{"formula": "ordered Mo0.5W0.5S0.5Se1.5", "sg": "P3m1, #156", "case": "[0001] axis strained uniaxially by -1.5%", "xc": "GLLB-SC", "electron effective mass [m_e]": 0.71}
{"formula": "IF3", "sg": "Cmc2_1, #36", "case": "[001], [010] shear strain component = +4.5%", "xc": "revTPSS", "electron effective mass [m_e]": 2.92}
{"formula": "Y2Tl2S3O", "sg": "Pm, #6", "case": "ε_biax = +2% in the (001) plane, all other strains zero", "xc": "PBEsol", "remark": "doubtful", "electron effective mass [m_e]": 0.67}
{"formula": "HfLaNO2", "sg": "Pmma, #51", "case": "P = 6 GPa", "xc": "r2SCAN", "electron effective mass [m_e]": 0.54}
{"formula": "MoSTe", "case": "sheet, -1% uniaxial strain along a shortest lattice vector", "xc": "PBEsol", "remark": "doubtful", "electron effective mass [m_e]": 0.67}
{"formula": "ZrHf2S6", "sg": "R-3, #148", "case": "under biaxial strain of +2.25% in the (0001) plane", "xc": "PBE+D3(BJ)", "electron effective mass [m_e]": 0.71}
{"formula": "MoS2", "case": "2D slab", "xc": "PBEsol", "electron effective mass [m_e]": 0.45}
{"formula": "ordered Ge0.125Si0.875", "sg": "R3m, #160", "case": "ε_biax = +1.6% in the (0001) plane, all other strains zero", "xc": "PBEsol", "electron effective mass [m_e]": 0.27}
{"formula": "ordered Cd0.5Zn0.5S", "sg": "P-3m1, #164", "xc": "rev-vdW-DF2", "electron effective mass [m_e]": 0.24}
{"formula": "WSnO5", "sg": "Pmn2_1, #31", "case": "ε_biax = -3% in the (001) plane, all other strains zero", "xc": "PBE", "electron effective mass [m_e]": 0.50}
{"formula": "YInF6", "sg": "P4/mmm", "case": "-0.75% biaxial strain in the (110) plane", "xc": "PBEsol", "electron effective mass [m_e]": 0.57}
{"formula": "ordered Hf0.25Zr0.5Ti0.25O2", "sg": "Pm, #6", "case": "+3.6% axial strain along [100] at fixed cross-section", "xc": "PBE+U", "electron effective mass [m_e]": 1.21}